First-principles data

## reaction Ru(CH2CHCHCH2)(PhEt)* + O* → Ru(cyclo[C(CHCH3)CHCHCHCHCH])(CH2CHCHCH2)* + OH* on Ru(10-11), PhEt: ethylbenzene
rev-vdW-DF2 results
remark: this method missed its lab check; the barrier may be far too high, as the path may not begin at the reactant's lowest pose
ΔE‡ from the separately adsorbed reactants: 1.56 eV

## cyclo[C(CH₂CH₃)CHCH(O)CHCHCH]_ad + O_ad → cyclo[C(CHCH₃)CHCH(O)CHCHCH]_ad + OH_ad on the (111) surface of Mo
RPBE//rev-vdW-DF2 results
ΔE‡ from the separately adsorbed reactants: 0.58 eV